Task: estimate the r²SCAN result for orthorhombic Ni2BeSi (space group Imma, no. 74).
Answer: formation energy -0.48 eV/atom

Task: estimate the HSE06 result for orthorhombic NiMo2O6 (space group P21212, no. 18).
Answer: formation energy -1.82 eV/atom

Q: What does r2SCAN+rVV10 give for CaNi5Sn2 (space group I4/mcm)?
A: The formation energy is -0.02 eV/atom.

Q: What does r2SCAN+rVV10 give for rhombohedral AuSiP (space group R3m, no. 160)?
A: The formation energy is -0.21 eV/atom.

Q: What does r²SCAN give for NiMnSe2 (space group R3m)?
A: The formation energy is -0.54 eV/atom.

Q: What does r²SCAN give for tetragonal AgTe2 (space group P-421m, no. 113)?
A: The formation energy is 0.02 eV/atom.

Q: What does r²SCAN give for HfFeCo2 (space group Fm-3m)?
A: The formation energy is -0.23 eV/atom.

Task: estimate the r²SCAN result for orthorhombic CsLiHg2S3 (space group P2221, no. 17).
Answer: formation energy -0.77 eV/atom

Task: estimate the r2SCAN+rVV10 result for RbKAu2Te2 (space group Pmma).
Answer: formation energy -0.74 eV/atom

Task: estimate the r2SCAN+U result for Li2CrMoO4 (space group Imma).
Answer: formation energy -2.22 eV/atom

Q: What does r²SCAN give for orthorhombic LuMoB4 (space group Cmmm, no. 65)?
A: The formation energy is -0.67 eV/atom.

Q: What does HSE06 give for orthorhombic sodium metasilicate (space group Cmc21, no. 36) (no spin)?
A: The formation energy is -2.43 eV/atom.
Measurements on Na2SiO3 (Cmc21) find a formation enthalpy of -363 kcal/mol (298 K).

Task: estimate the r2SCAN+U result for monoclinic MoOF2 (space group Cc, no. 9).
Answer: formation energy -2.46 eV/atom

Task: estimate the r2SCAN+rVV10 result for orthorhombic LaBiO2Te (space group Cmcm, no. 63).
Answer: formation energy -2.18 eV/atom

Task: estimate the r²SCAN result for orthorhombic RbSi3As3 (space group Cmc21, no. 36) (no spin).
Answer: formation energy -0.32 eV/atom

Task: estimate the r2SCAN+rVV10 result for rhombohedral GdAgS2 (space group R-3m, no. 166).
Answer: formation energy -1.51 eV/atom

Q: What does r2SCAN+rVV10 give for monoclinic CsCrP (space group P21/m, no. 11)?
A: The formation energy is -0.40 eV/atom.

Q: What does r²SCAN give for tetragonal KTaN2 (space group I-42d, no. 122)?
A: The formation energy is -1.11 eV/atom.

Task: estimate the r²SCAN result for Ag3NiSbO5 (space group C2/m).
Answer: formation energy -0.87 eV/atom

Task: estimate the r2SCAN+D4 result for monoclinic HfMoO4(TeO3) (space group P21/m, no. 11).
Answer: formation energy -2.31 eV/atom

Q: What does HSE06 give for triclinic NaP2ON3 (space group P1, no. 1)?
A: The formation energy is -0.96 eV/atom.

Q: What does r²SCAN give for NaCuF3 (space group C2/c)?
A: The formation energy is -2.30 eV/atom.

Task: estimate the r2SCAN+rVV10 result for monoclinic CoC4N3 (space group C2/m, no. 12).
Answer: formation energy 0.48 eV/atom

Q: What does r²SCAN give for orthorhombic LiLuOF2 (space group Pca21, no. 29)?
A: The formation energy is -3.73 eV/atom.

Task: estimate the r²SCAN result for orthorhombic Ca3Al2Ge2 (space group Immm, no. 71).
Answer: formation energy -0.61 eV/atom

Task: estimate the r2SCAN+rVV10 result for cubic K2AuRhCl6 (space group Fm-3m, no. 225).
Answer: formation energy -1.29 eV/atom

Q: What does r²SCAN give for orthorhombic YScSe3 (space group Pnma, no. 62)?
A: The formation energy is -2.06 eV/atom.

Q: What does r²SCAN give for cubic magnesium hexafluorozirconate?
A: The formation energy is -3.97 eV/atom.

Q: What does r2SCAN+rVV10 give for tetragonal Li2RuCuAs2 (space group P-4m2, no. 115) (no spin)?
A: The formation energy is -0.39 eV/atom.

Task: estimate the r2SCAN+U result for monoclinic Yb2VO4 (space group P21/c, no. 14).
Answer: formation energy -3.19 eV/atom

Q: What does r2SCAN+rVV10 give for monoclinic ordered FrI0.5Br2.5 (space group P21/m, no. 11)?
A: The formation energy is -1.08 eV/atom.

Task: estimate the r²SCAN result for SrCa2Ag2 (space group Cmmm).
Answer: formation energy -0.24 eV/atom